First-principles data

otherwise H-covered Si(110), reaction SiH2Cl2(g) → SiH2Cl* + Cl* (dissociative adsorption) at two top atoms that surface each other across a trough (bare Si and bare Si), 1.25 nm² cell
functional: HSE06-D3(BJ)//r²SCAN+rVV10
remark: not checked against measurements
adsorption energy before reaction (negative if bound): -0.44 eV
E_rxn (product vs. separated reactants): -2.54 eV

zinc blende AlN with B on 4.17% of the cation sites, stress-free, one quasi-random Al46B2N48 cell
functional: r²SCAN+rVV10
crystal volume per cation-sublattice site: 20.37 Å^3

IrAl (Pm-3m, No. 221), S bound to the Al vacancy
functional: r²SCAN+rVV10 on rescaled r²SCAN geometries
remark: not checked against measurements; the real crystal is probably full of vacancies, unlike this ideal one; the small cell strains the interstitial, raising its energy
log10 of the vacancy concentration per host atom required to trap 50% of the S at 100 °C: -47.7
log10 of the vacancy concentration per host atom required to trap 50% of the S at 400 °C: -26.9
log10 of the vacancy concentration per host atom required to trap 50% of the S at 800 °C: -17.3

electron-impact cracking of SiH2FI gas to SiH2I⁺ + F + 2e⁻
functional: r²SCAN-D4//ωB97X-D3(BJ)
remark: not checked against measurements
thermochemical threshold at 0 K: 14.03 eV

I⁺ fragment ion production via e⁻ + TiCl3I → TiCl3 + I⁺ + 2e⁻ in the gas phase
functional: CCSD(T)//ωB97X-D3(BJ)
remark: not checked against measurements; some of this molecule's thresholds have a large triples correction; includes a large, rough spin-orbit shift
thermochemical threshold at 0 K: 12.74 eV

amorphous In-Ga-Zn-O (In:Ga:Zn = 2:1:1), In atom (bonded to 5 O at 2.02 to 2.27 Å), pristine, quenched model 4
functional: r2SCAN
remark: such values missed their lab check, which had only other elements; a learned potential made the glass
C_Q (e²qQ/h) of ¹¹⁵In: -198 MHz
asymmetry η_Q of the quadrupole coupling tensor: 0.84

a-InGaZnO4 obtained at a quenching rate of 270 K ps⁻¹, In atom (bonded to 6 O; 3.39 Å from the defect) at interstitial H (charge -1; as a hydroxyl; nearest metals Zn at 2.6 Å, In at 2.6 Å, In at 2.7 Å, Ga at 3.0 Å and In at 3.4 Å)
functional: r2SCAN
remark: such values missed their lab check, which had only other elements; a learned potential made the glass; metals trap two of the electrons, and in HSE06 such forms are almost never as stable as charge +1
C_Q (e²qQ/h) of ¹¹⁵In: -92 MHz
asymmetry η_Q of the quadrupole coupling tensor: 0.39

β-Si3N4 (P63/m), O migration by the interstitial mechanism, path: the lowest for long-range travel along one line, charge -2
functional: r2SCAN
remark: a rival form or path lies close; not checked against measurements
migration barrier at a hydrostatic volumetric strain of -1.5%: 0.506 eV
migration barrier at a hydrostatic volumetric strain of +1.5%: 0.610 eV
E_m at -2% biaxial (001) in-plane strain: 0.323 eV
lowest migration barrier over all orientations with uniaxial stress along [100] giving -1% strain: 0.604 eV
lowest migration barrier over all orientations with uniaxial stress along [100] giving +1% strain: 0.644 eV

the reaction Ni(acac)2(g) + Si2H6(g) → NiSi2(s) + 2 CH3C(O)CHCCH2(g) + 2 H2(g) + 2 H2O(g), acac: acetylacetonate
functional: optB88-vdW//rev-vdW-DF2
remark: this method missed its lab check, putting depositions too far uphill
ZPE-uncorrected reaction energy (electronic energies only): 2.26 eV
free energy of reaction, ΔG_r, at 200 °C and a partial pressure of 1 bar for each gas: -0.82 eV
free energy of reaction, ΔG_r, at 300 °C and a partial pressure of 1 bar for each gas: -1.42 eV
free energy of reaction, ΔG_r, at 400 °C and a partial pressure of 1 bar for each gas: -2.02 eV

electron attachment to an isolated TaF2(NH2) molecule with dissociation into neutral TaF2 and the NH2⁻ anion
functional: ωB97M-V//ωB97X-D3(BJ)
remark: not checked against measurements; a ground state's spin is unsure
thermochemical threshold at 0 K: 3.97 eV

B-doped W(100) (one substitutional B in the topmost layer), optimized geometry has B off its nominal site
functional: RPBE on rescaled rev-vdW-DF2 geometries
remark: the same calculation in rev-vdW-DF2 missed its lab check on pure metals
E_subst for B replacing W, with μ(B) = E(BH3, gas) − (3/2)E(H2, gas) and μ(W) = E(solid W) per atom: -1.47 eV
seg. energy (ref. like site at depth 4.6 Å, negative favors this site): -3.57 eV

cubic scandium oxide (Ia-3, No. 206), scandium-vacancy-assisted migration of scandium-site boron, path: the lowest for long-range travel, charge -3
functional: r2SCAN
remark: a rival form or path lies close; not checked against measurements
pressure derivative of the migration barrier, dE_m/dP: -0.8 Å^3
strain derivative of the migration barrier for biaxial strain in the (001) plane (tensile positive), minimum over orientations: -131 meV/%
strain derivative of the migration barrier for biaxial strain in the (001) plane (tensile positive), maximum over orientations: 216 meV/%
smallest signed change in migration barrier per unit tensile strain over all orientations, uniaxial stress along [110]: -65 meV/%
highest change in migration barrier per unit tensile strain over all orientations, uniaxial stress along [110]: 109 meV/%

monoclinic HfO2 (P21/c), interstitial H next to interstitial N, net spin 1 μB at charge -1 and 0 μB at charge -2, in a metastable form at charge -2
functional: DD-r²SCAN + one-dimensional multiphonon theory with HSE06 coupling
remark: one charge is never the lowest (negative U); the same atoms are lower as another defect; the host also self-traps holes; from an extrapolated curve; other routes probably dominate; near or past the s-wave limit, so it only shows fast capture; depends on where the coupling is taken; such values missed their lab check badly, and real capture can be far faster
direct non-radiative multiphonon capture cross-section for holes at 300 K, defect initially in charge state -2: 2e-19 cm²

polar o-Hf0.5Zr0.5O2 with 6.25% of the cations replaced by Mg and 3.12% of the O sites left vacant as compensation, stress-free, one Hf15Zr15Mg2O62 SQS, monodomain, 1 = long axis, 3 = polarization direction with fluorite as the nonpolar reference
functional: PBEsol
remark: not checked against measurements
elastic modulus C11: 341 GPa
elastic modulus C22: 368 GPa
elastic modulus C33: 377 GPa
elastic modulus C23: 128 GPa
elastic modulus C13: 108 GPa
elastic modulus C12: 138 GPa

interstitial Mg in organosilicate glass (SiCOH), CH3/Si = 1/3, mean over the most stable site of each cell
functional: DD-PBE0 on r²SCAN geometries
remark: not checked against measurements; the glass is a bond-switching model
charge-state transition level (0/+2) referenced to the VBM: 5.86 eV

HZO (HfZrO4) (P21, No. 4), interstitial phosphorus atom, atomically ordered alloy
functional: DD-RSH-CAM
remark: the guest may have taken a host atom's site
nearest-neighbour P–Hf distance, charge state -3: 2.39 Å

SiCl3OH on a tetragonal MoSi2(110) surface terminated by both Mo and Si atoms
functional: detailed balance with unit sticking on optB88-vdW//rev-vdW-DF2
remark: the same calculation in rev-vdW-DF2 missed its lab check on binding energies
log10 of the rate constant for desorption in s⁻¹ at 200 °C: -1.1
log10 of the rate constant for desorption in s⁻¹ at 300 °C: 2.0
log10 of the rate constant for desorption in s⁻¹ at 400 °C: 4.1

Hf_Co in CoAl(110) (Al/Co-terminated, site depth 0.2 Å)
functional: RPBE on rescaled rev-vdW-DF2 geometries
remark: the same calculation in rev-vdW-DF2 missed its lab check on pure metals
Hf-on-Co substitutional formation energy E_form with chemical potentials from the elemental solids (Co ferromagnetic): 0.74 eV
seg. energy (ref. like site at depth 4.1 Å, negative favors this site): -1.70 eV

a-SiO2 with a surface OH coverage of 4.1 per nm², reaction [CH3O3S]* + Hf(NMe2)4 → NMe2* + [CH3O3S]Hf(NMe2)3 (Hf(NMe2)4 = tetrakis(dimethylamido)hafnium) at a full inhibitor layer of methanesulfonic acid (bound by MeSO3H + OH* → CH3SO3* + H2O; 3.4 per nm²), 10 Pa gas pressure, 1.45 nm² cell
functional: transition-state theory on r²SCAN+rVV10
remark: not checked against measurements; an unconfirmed saddle; one patch of a glass that a learned potential made; the slab has a lower form; with estimated vibrations
Arrhenius activation energy of the reaction from the adsorbed state at 250 °C: 0.76 eV
log10 of the attempt frequency for reaction from the adsorbed state in s⁻¹ at 250 °C: 13.1
log10 of the surface reaction rate constant relative to the adsorbed state, k in s⁻¹, T = 250 °C: 5.8
log10 of the reverse rate constant in s⁻¹ at 250 °C: -0.7
log10 of the reactive sticking probability at 250 °C: -8.6

polar o-ZrO2 with 12.5% of the cations replaced by Sc and 3.12% of the O sites left vacant as compensation, stress-free, one Zr28Sc4O62 SQS, monodomain, 1 = long axis, 3 = polarization direction with fluorite as the nonpolar reference
functional: r²SCAN+rVV10
remark: not checked against measurements; the polar phase is strongly distorted; functionals disagree widely
33 component of the piezoelectric stress tensor e: -0.03 C/m²

a-TiO2 with a surface OH coverage of 4.1 per nm², dicarbonyl(cyclopentadienyl)(ethyl)ruthenium adsorbed, supercell area of 1.46 nm²
functional: HSE06-D3(BJ)//r²SCAN+rVV10
remark: not checked against measurements; one patch of a glass that a learned potential made
molecular E_ads, negative for exothermic adsorption: -1.17 eV

amorphous In-Ga-Zn-O (In:Ga:Zn = 5:1:6), O atom (bonded to 4 Zn; 3.41 Å from the defect) at an O vacancy (charge +2; the missing O was bonded to 2 In and 2 Zn; nearest metals Zn at 2.0 Å, Zn at 2.4 Å, In at 2.4 Å, In at 2.7 Å and Zn at 3.0 Å)
functional: HSE06 on r²SCAN geometries
remark: such values missed their lab check; a learned potential made the glass
¹⁷O C_Q: 1.51 MHz

SiH2Cl2/Si0.5Ge0.5(100) adsorption system, clean p(2×2) substrate with buckled dimers, non-dissociative adsorption, θ = 0.82 nm⁻²
functional: ωB97M-V//r²SCAN+rVV10
remark: the same calculation in r2SCAN+rVV10 missed its lab check; one random arrangement of the alloy; at best metastable, as a reacted form is lower in r2SCAN+rVV10
adsorbate binding energy E_b (more negative = stronger binding): -0.60 eV

amorphous Ga2O3, O atom (neighbours Ga at 1.87 Å (which has 4 O), Ga at 1.88 Å (5 O), Ga at 1.92 Å (3 O); 2.99 Å from the defect) at an O vacancy (charge +1; the missing O was bonded to 3 Ga; nearest metals Ga at 1.7 Å, Ga at 2.0 Å, Ga at 2.3 Å, Ga at 3.1 Å and Ga at 3.2 Å)
functional: r2SCAN
remark: not checked against measurements; a learned potential made the glass; this form is never the stable one in HSE06
¹⁷O Fermi contact term: -60.5 MHz
principal value of A(¹⁷O) with the smallest magnitude: -48.1 MHz
principal value of A(¹⁷O) with the second-largest magnitude: -48.3 MHz
principal ¹⁷O HFCC (largest in magnitude): -85.1 MHz

aqueous GeH3-SiH3 + OH⁻ reaction (Ge–Si cleavage, SiGe cluster model), microsolvated by 3 additional H2O, c(etchant) = 1 mol/L, direct path without an adduct
functional: r²SCAN-D4/SMD//B3LYP-D4
remark: this method missed its lab check; ωB97M-V's barriers for Ge and SiGe are far above those from measured etch rates
overall free-energy barrier ΔG‡ (25 °C, largest climb from the reactants or any earlier minimum): 115.6 kJ/mol
log10 of the pseudo-first-order Eyring rate constant per bond in s⁻¹ at 25 °C and 1 mol/L etchant: -7.5

gas-phase reaction BiF3 → BiF2 + F
functional: CCSD(T)//PBE0-D3(BJ)
remark: not checked against measurements
bond dissociation enthalpy, ΔH_298: 426.8 kJ/mol

intact Zn–O bond close to the interface between amorphous SiO2 and the amorphous InGaZnO4 beneath it (model 2), 0.1 Å into the amorphous SiO2 from interface 1, total charge 0, reaction: Zn-O + HF → Zn-F + H-O
functional: RPBE + transition-state theory with a kT/h prefactor
remark: one path at one site in one model; may include a change elsewhere in the stack; not checked against measurements
log10 k_f (k_f in s⁻¹, ZPE-corrected) at 125 °C: 7.6
log10 k_f (k_f in s⁻¹, ZPE-corrected) at 400 °C: 10.0
log10 of the reverse-reaction rate per second with zero-point vibrational energy correction, 125 °C: 1.3
log10 of the reverse-reaction rate per second with zero-point vibrational energy correction, 400 °C: 6.3

a-InGaO (In:Ga = 3:1), In atom (bonded to 6 O; to 5 O without the defect; 3.88 Å from the defect) at interstitial H (charge +1; as a hydroxyl; nearest metals In at 2.6 Å, In at 2.7 Å, In at 2.8 Å, In at 2.9 Å and In at 3.0 Å)
functional: LAK on r²SCAN geometries
remark: such values missed their lab check, which had only other elements; a learned potential made the glass; includes a lasting rearrangement of the glass
C_Q (e²qQ/h) of ¹¹⁵In: 286 MHz

neutral F atom interacting with a neutral As atom in vacuum, vs. E_cm, classical scattering on the repulsive part of V(r), lowest state found
functional: scalar-relativistic CCSD(T)
remark: not checked against measurements; less sure, as one determinant describes the pair poorly
transport cross section at 3000 eV: 0.331 Å²

antipolar Pbca ZrO2 (100) slab in vacuum (6 cation layers), Miller indices referred to a 10.1 × 5.3 × 5.1 Å cell, 1 H2O adsorbed per 27 Å² surface cell on each side
functional: HSE06 on r²SCAN+rVV10 geometries
remark: the same calculation in r2SCAN+rVV10 missed its lab check
specific surface energy (mean of both faces, relative to the crystal and free H2O at 0 K): 0.76 J/m^2
energy of adsorption on the initially bare film, per H2O (negative when energetically favoured): -1.659 eV

pentaniobium trisilicide (Nb5Si3) (I4/mcm, No. 140), r2SCAN-relaxed structure
functional: LAK + Boltzmann transport with a constant relaxation time
remark: the same calculation in r2SCAN missed its lab check on Hall coefficients for a constant mean free path
ordinary low-field Hall coefficient R_H for B ∥ a at 295 K (negative for electrons): -5.17 ×10⁻¹⁰ m³/C
ordinary part of the weak-field Hall coefficient at 295 K for H//c (R_H < 0 if electron-like): -8.21 ×10⁻¹⁰ m³/C
direction-averaged ordinary low-field Hall coefficient R_H at 295 K (negative for electrons): -6.19 ×10⁻¹⁰ m³/C

a-InGaO (In:Ga = 1:1), O atom (bonded to 2 In and 1 Ga; 3.62 Å from the defect) at interstitial H (charge -1; as a hydroxyl; nearest metals In at 2.4 Å, Ga at 2.5 Å, In at 2.5 Å, In at 2.7 Å and Ga at 3.0 Å)
functional: LAK on r²SCAN geometries
remark: such values missed their lab check; a learned potential made the glass; metals trap two of the electrons, and in HSE06 such forms are almost never as stable as charge +1; includes a lasting rearrangement of the glass
¹⁷O C_Q: 4.36 MHz